Compound & Symmetry & Case & observed & Theory & Remark & Result \\
\hline
BaIrCl$_6$ & C2/c & - & - & r2SCAN+rVV10 & - & sizes of spin moments (with spin-orbit coupling, Ir) 0.09 μB \\
Sr2MnReO6 & P21/c & - & - & r2SCAN+U & - & elastic constant (C25) 3.1 GPa; elastic constant (C35) 2.4 GPa \\
Sr$_2$IrPd$_3$Sn$_4$ & P$\bar{4}$m2 & - & - & DFT-r2SCAN & - & field gradient Vzz (Ir) -3.75 ×10²¹ V/m²; field gradient's asymmetry (Ir) 0.00 \\
CuMgRhF$_6$ & P4$_2$nm & - & - & DFT-r2SCAN & - & electron polaron mass 4.6 m_e \\
CoFeCr$_4$S$_8$ & F$\bar{4}$3m & - & - & DFT-r2SCAN & - & electrons per atom (filled shells, Co 3d) 7.4; band centre from the valence band top (filled shells, Co 3d) -3.05 eV; electrons per atom (filled shells, Fe 3d) 6.3; band centre from the valence band top (filled shells, Fe 3d) -3.32 eV; electrons per atom (filled shells, Cr 3d) 4.7; band centre from the valence band top (filled shells, Cr 3d) -2.77 eV \\
a-Ba$_2$Nb$_2$O$_7$ gate dielectric on GaN & - & - & - & DFT-r2SCAN & a learned potential made the glass & insulator density 4.522 g/cm³; insulator's optical permittivity 3.285 \\
Ni$_2$Rh$_2$Zn & C2/m & - & - & r2SCAN with spin–orbit coupling & - & magnetic anisotropy constant 0.41 MJ/m³; magnetic anisotropy energy 0.040 meV per magnetic atom; magnetic anisotropy field 2.2 T; magnetic hardness parameter 1.56; bound on the energy product 42 kJ/m³ \\
NbIrZn & Cmcm & 193Ir Mössbauer spectroscopy & - & DFT-r2SCAN & - & quadrupole splitting (Ir) -1.80 mm/s; field gradient Vzz (Ir) -10.2 ×10²¹ V/m²; field gradient's asymmetry (Ir) 0.95 \\
Ba$_6$PtAs$_2$ & C2/m & - & - & r2SCAN+rVV10 & - & states at Fermi level 0.29 per eV per atom; unenhanced Sommerfeld coefficient 6.21 mJ/(mol K²) \\
K$_2$Hg$_2$NiBr$_8$ & C2/m & - & - & r2SCAN+U+rVV10 & - & volume 29.6 Å³/atom \\
Ca$_2$CrMoO$_6$ & P2$_1$/c & - & - & DFT-HSE06 & - & theoretical least direct gap 1.35 eV \\
Sr$_2$AlNbO$_6$ (strontium aluminum niobate) & Fm$\bar{3}$m & T = 600 K & - & DFT-r2SCAN & - & frequency below which heat is carried in 100 nm grains (50%) 171 cm-1; frequency below which heat is carried in 100 nm grains (90%) 405 cm-1 \\
Au$_2$Zn$_2$Bi & I4/mmm & - & - & DFT-r2SCAN & - & field gradient Vzz (Au) -17.8 ×10²¹ V/m²; field gradient's asymmetry (Au) 0.00; quadrupole coupling size (Au) 235 MHz; highest NQR line (Au) 118 MHz \\
P-62m TaN(10-11) on I-43d Bi4Ge3O12(110) & - & - & - & r2SCAN+rVV10 with HSE06 band edges & this method failed a lab check: a barrier's change between two metals on one substrate & electron barrier 1.64 eV \\
F-43m GaAs(111)B on F-43m AlAs(111)A, fit 3 & - & - & the interface of AlAs with GaAs: valence band offset 0.55 eV (GaAs's edge is the higher, at Γ point); the interface of GaAs with AlAs: conduction band offset 0.29 eV (AlAs's edge is the higher, 300 K) & DFT-HSE06 & not checked against measurements & valence offset (film less substrate) 0.53 eV; conduction offset (film less substrate) -0.11 eV \\
NiPdAu & P4/nmm & - & - & DFT-r2SCAN & - & field gradient Vzz (Au) 2.63 ×10²¹ V/m²; field gradient's asymmetry (Au) 0.00; quadrupole coupling size (Au) 34.8 MHz; highest NQR line (Au) 17.4 MHz \\